Computed values

Within DFT-r2SCAN, melt-quenched amorphous Ag₅Se₈₂Te₁₃ (remark: a learned potential made the glass) is found to have a static dielectric constant of 14.8.
amorphous Si94B6 oxynitride with 82% N was studied in DFT-r2SCAN (remark: a learned potential made the glass), where its static dielectric constant equals 7.64.
Within DFT-r2SCAN, melt-quenched amorphous C₃₇H₅₀O₆Si₇ (1.902 g/cc) (remark: a learned potential made the glass) is found to have a static dielectric constant of 4.23.
Within DFT-r2SCAN, melt-quenched amorphous B–C–H (45 at.% B, 35 at.% C and 20 at.% H, 2.203 g/cc) (remark: a learned potential made the glass) is found to have a static dielectric constant of 11.9.
melt-quenched amorphous Si₀.₆₃Ca₀.₁₄Zn₀.₁₂Zr₀.₁₁O₁.₇₄ was studied in DFT-r2SCAN (remark: a learned potential made the glass), where its static dielectric constant equals 7.01.
Within DFT-r2SCAN, melt-quenched amorphous Si₀.₇₄B₀.₂₆O₁.₈₇ (remark: a learned potential made the glass) is found to have a static dielectric constant of 3.73.
Within DFT-r2SCAN, melt-quenched amorphous Zn₀.₄₆In₀.₃₂Ga₀.₂₂O₁.₂₇ (remark: a learned potential made the glass) is found to have a static dielectric constant of 13.3.
amorphous Si56Al22B22 oxynitride with 22% N was studied in DFT-r2SCAN (remark: a learned potential made the glass), where its static dielectric constant equals 4.91.
Within DFT-r2SCAN, melt-quenched amorphous Si₀.₅₆La₀.₃₆Al₀.₀₈O₁.₇₈ (remark: a learned potential made the glass) is found to have a static dielectric constant of 11.4.
Within DFT-r2SCAN, melt-quenched amorphous H-N-B-Si (30 at.% N, 20 at.% B and 10 at.% Si, balance H, 2.261 g/cc) (remark: a learned potential made the glass) is found to have a static dielectric constant of 6.93.
Within DFT-r2SCAN, melt-quenched amorphous Si₀.₇₈B₀.₂₂O₁.₈₉ (remark: a learned potential made the glass) is found to have a static dielectric constant of 3.58.
Within DFT-r2SCAN, amorphous Si58Na22Al20 oxide (remark: a learned potential made the glass) is found to have a static dielectric constant of 5.55.
melt-quenched amorphous Si₀.₅K₀.₃Zn₀.₂O₁.₃₅ was studied in DFT-r2SCAN (remark: a learned potential made the glass), where its static dielectric constant equals 6.12.
Within DFT-r2SCAN, melt-quenched amorphous Hf₀.₉₅Si₀.₀₅OxNy (N/(N+O) = 0.5) (remark: a learned potential made the glass) is found to have a static dielectric constant of 25.3.
Within DFT-r2SCAN, melt-quenched amorphous Ta₀.₇₉Pb₀.₂₁O₂.₁₈₅ (remark: a learned potential made the glass) is found to have a static dielectric constant of 22.4.
Within DFT-r2SCAN, amorphous Si78Zr22 oxynitride with 35% N (remark: a learned potential made the glass) is found to have a static dielectric constant of 8.48.
melt-quenched amorphous Al₀.₅₄Si₀.₄₆OxNy (N/(N+O) = 0.49) was studied in DFT-r2SCAN (remark: a learned potential made the glass), where its static dielectric constant equals 7.89.
melt-quenched amorphous B–N–H (37 at.% B, 31 at.% N and 32 at.% H, 2.618 g/cc) was studied in DFT-r2SCAN (remark: a learned potential made the glass), where its static dielectric constant equals 8.14.
Within DFT-r2SCAN, amorphous Si69Mg31 oxynitride with 50% N (remark: a learned potential made the glass) is found to have a static dielectric constant of 8.45.
melt-quenched amorphous Ta₀.₉₄Pb₀.₀₆O₂.₄₁ was studied in DFT-r2SCAN (remark: a learned potential made the glass), where its static dielectric constant equals 18.3.
Within DFT-r2SCAN, melt-quenched amorphous Ta₂O₅ (remark: a learned potential made the glass) is found to have a static dielectric constant of 22.4.
Within DFT-r2SCAN, amorphous Ge20Sb12Se50Te18 (remark: a learned potential made the glass) is found to have a static dielectric constant of 16.0.
non-crystalline ZnSiGeOx (Zn:Si:Ge = 57:30:13) was studied in DFT-r2SCAN (remark: a learned potential made the glass), where its static dielectric constant equals 8.31.
Within DFT-r2SCAN, amorphous Hf90Al5La5 oxide (remark: a learned potential made the glass) is found to have a static dielectric constant of 17.9.
Within DFT-r2SCAN, melt-quenched amorphous Si₀.₈₁Al₀.₁₉O₁.₉₀₅ (remark: a learned potential made the glass) is found to have a static dielectric constant of 4.17.
Within DFT-r2SCAN, melt-quenched amorphous La₀.₅Hf₀.₂₈Pb₀.₂₂O₁.₅₃ (remark: a learned potential made the glass) is found to have a static dielectric constant of 24.6.
Within DFT-r2SCAN, melt-quenched amorphous Si₀.₅La₀.₄Zr₀.₁O₁.₈ (remark: a learned potential made the glass) is found to have a static dielectric constant of 13.5.
amorphous Al43B29Zr19Si9 oxide was studied in DFT-r2SCAN (remark: a learned potential made the glass), where its static dielectric constant equals 8.30.
amorphous Si50B35Al15 oxide was studied in DFT-r2SCAN (remark: a learned potential made the glass), where its static dielectric constant equals 3.96.
amorphous Zn50W20Ge15Si15 oxide was studied in DFT-r2SCAN (remark: a learned potential made the glass), where its static dielectric constant equals 10.4.
Within DFT-r2SCAN, amorphous Si74B15La11 oxynitride with 60% N (remark: a learned potential made the glass) is found to have a static dielectric constant of 8.68.
Within DFT-r2SCAN, amorphous Si65B35 oxynitride with 60% N (remark: a learned potential made the glass) is found to have a static dielectric constant of 5.96.